Compound, Space group, Functional, Remark, Magnetic moment [μB/atom]
tetragonal LiCu3, "I4/mmm, tetragonal", DFT (r2SCAN), -, 0.00
InNbO3, Fd-3m, DFT (r2SCAN), -, 0.00
hexagonal MoNiP2, "P63/mmc, hexagonal", DFT (r2SCAN), -, 0.00
Sc5GaTe4, R-3m, r2SCAN+rVV10, the magnetic order is undecided, 0.05
rhombohedral MgNi4Ga3, "R-3m, rhombohedral", DFT-PBEsol, -, 0.00
rhombohedral Bi2TeS2, "R3m, rhombohedral", r2SCAN+D4, -, 0.00
aluminate sodalite Cd4Al6O12Te, -, DFT (r2SCAN), -, 0.00
monoclinic Zr5NbC3, "C2/m, monoclinic", DFT (r2SCAN), -, 0.00